Simulation summary

When a Be-for-Al substitution neighboring a Ti-for-Al substitution in wurtzite AlN (space group P63mc) (lowest-energy configuration for each charge state) is calculated with r2SCAN (remark: not checked against measurements), the lowest principal value of the elastic dipole (positive if it expands the crystal) (charge +1, Fermi level at the valence band top) is -1.9 eV, the middle principal value of the elastic dipole (positive if it expands the crystal) (charge +1, Fermi level at the valence band top) is -1.6 eV and the highest principal value of the elastic dipole (positive if it expands the crystal) (charge +1, Fermi level at the valence band top) is 6.5 eV.
We ran HSE06 on a Ga-for-Al substitution neighboring a N-for-O substitution in sapphire (Al2O3) (lowest-energy configuration for each charge state) (remark: the supercell may bias an open shell's anisotropy; not checked against measurements) and found that its lowest principal value of the elastic dipole (positive if it expands the crystal) (charge 0) is 4.5 eV, its middle principal value of the elastic dipole (positive if it expands the crystal) (charge 0) is 9.9 eV and its highest principal value of the elastic dipole (positive if it expands the crystal) (charge 0) is 10.8 eV.